DFT results

ordered LiMg$_{0.5}$Cd$_{0.5}$Sb in P$\bar{4}$m2 by PBEsol -> calculated smallest direct gap 0.908 eV
Ba$_{3}$Bi$_{2}$C$_{7}$ in I4/mmm by r2SCAN -> volume 20 Å³/atom
ordered Sn$_{0.25}$Ge$_{0.75}$Se$_{0.75}$Te$_{0.25}$ in Pm by r2SCAN+rVV10 -> electron effective mass 0.49 m_e
W2Si3C5 in Imm2, +3% uniaxial strain along [010] by HSE06 (remark: doubtful: the cells may differ in a second way, such as a distortion that only some of them made, so their differences needn't come from the stated change) -> density of states within about 0.2 eV of the Fermi level 0.204 states/eV per atom